## Sr2PbHfO6 [No. 25]
GGA-PBE results
volume: 15 Å³/atom

## In2GaAlSb4 [No. 115], +2% uniaxial strain parallel to [001]
MACE-MPA-0 (machine-learned potential) results
volume: 33 Å³/atom

## AuScZn2 [No. 225]
PET-MAD-S 1.6 (machine-learned potential) results
volume: 16 Å³/atom

## BaFe2ZrO6 [P4/mmm]
PET-OMat-S (machine-learned potential) results
volume: 12 Å³/atom

## Ca3Hf3Ge2C2 [P-4m2]
PET-MAD-S 1.6 (machine-learned potential) results
volume: 19 Å³/atom

## In2Al4NSb5 [No. 156], at 3 GPa
MACE-MPA-0 (machine-learned potential) results
volume: 27 Å³/atom

## ordered NiGe0.125Si0.875 [No. 8], under biaxial strain of -1.6% in the (001) plane
r²SCAN results
volume: 12 Å³/atom

## AgLi7O4 [No. 8]
SevenNet-0 (machine-learned potential) results
volume: 10 Å³/atom

## Hf3Nb2C5 [No. 139]
GGA-PBE results
volume: 12 Å³/atom

## ordered WS1.75Se0.25 [No. 156], under biaxial strain of -1% in the (0001) plane
PET-MAD-S 1.6+D3(BJ) (machine-learned potential) results
volume: 18 Å³/atom

## NbReS2Te2 [P-6m2]
rev-vdW-DF2 results
volume: 22 Å³/atom

## ScNbTe2 [No. 164]
PET-OMAD-S (machine-learned potential) results
volume: 22 Å³/atom